Calculated properties

When Pb₃ZrTi₂O₉ (No. 6) is calculated with PBEsol, the a is 5.797 Å, the lattice parameter b is 3.960 Å, the lattice parameter c is 8.937 Å, the D_calc is 7.986 g/cm³, the mean nearest-neighbour distance is 2.019 Å and the interaxial angle β in the conventional cell is 105.1 °. When WMoSe₃Te (No. 156) is calculated with PBE+D3(BJ), the a is 3.331 Å, the lattice parameter c is 13.01 Å, the D_calc is 8.557 g/cm³, the mean nearest-neighbour distance is 2.566 Å, the shortest bond length from Mo to its first coordination sphere is 2.528 Å and the maximum first-shell Mo–neighbour separation r_max is 2.703 Å. When PbSbS₂Br (No. 12) is calculated with PBEsol, the a is 13.70 Å, the lattice parameter b is 3.979 Å, the lattice parameter c is 10.12 Å, the D_calc is 5.696 g/cm³, the mean nearest-neighbour distance is 2.717 Å and the interaxial angle β in the conventional cell is 90.94 °. We ran PBE+U on Ba₄Cr₂O₇ (No. 64) and found that its a is 13.44 Å, its lattice parameter b is 5.768 Å and its lattice parameter c is 11.29 Å. When Pb₂ScTaO₆ (No. 123) (at 8 GPa) is calculated with PBE, the a is 4.026 Å, the lattice parameter c is 8.122 Å, the D_calc is 9.285 g/cm³ and the mean nearest-neighbour distance is 2.132 Å. When RuCuGa₄ (No. 47) ((001) biaxial strain, ε = -0.75%) is calculated with LDA, the a is 3.117 Å, the lattice parameter b is 4.308 Å, the lattice parameter c is 6.604 Å, the D_calc is 8.306 g/cm³, the mean nearest-neighbour distance is 2.523 Å and the shortest bond length from Cu to its first coordination sphere is 2.523 Å. We ran PBE on Co₃NiSi₈ (No. 65) (at 8 GPa) and found that its a is 7.500 Å, its lattice parameter b is 10.59 Å, its lattice parameter c is 3.737 Å, its D_calc is 5.149 g/cm³, its mean nearest-neighbour distance is 2.282 Å and its shortest bond length from Ni to its first coordination sphere is 2.308 Å. When HfTaNb₂N₄ (No. 10) (at 5 GPa) is calculated with r2SCAN, the a is 5.398 Å, the lattice parameter b is 3.123 Å, the lattice parameter c is 5.412 Å, the D_calc is 11.61 g/cm³, the mean nearest-neighbour distance is 2.189 Å and the shortest bond length from Hf to its first coordination sphere is 2.186 Å. When hexagonal Na3Sb (P63/mmc) (at 4 GPa) is calculated with r2SCAN, the a is 5.093 Å, the lattice parameter c is 8.998 Å, the D_calc is 3.134 g/cm³, the mean nearest-neighbour distance is 2.957 Å, the shortest bond length from Na to its first coordination sphere is 2.940 Å and the maximum first-shell Na–neighbour separation r_max is 3.312 Å. Measurements on Na3Sb (hexagonal, P63/mmc) at ambient pressure find a = 5.366, c = 9.515 Å and a density of 2.67 g/cm³ (calculated density). When Ho₂Mn₄Si₅ (No. 72) is calculated with PBE, the a is 7.663 Å, the lattice parameter b is 16.25 Å and the lattice parameter c is 5.153 Å. We ran PBEsol on Co₂Cu (No. 164) and found that its a is 2.461 Å, its lattice parameter c is 24.43 Å, its D_calc is 9.402 g/cm³ and its mean nearest-neighbour distance is 2.435 Å. We ran PBE on CoPtPdNi (No. 65) (uniaxial strain ε = +1.5% along [001]) and found that its a is 7.443 Å, its lattice parameter b is 10.67 Å, its lattice parameter c is 2.724 Å, its D_calc is 12.88 g/cm³, its mean nearest-neighbour distance is 2.566 Å and its shortest bond length from Pd to its first coordination sphere is 2.573 Å.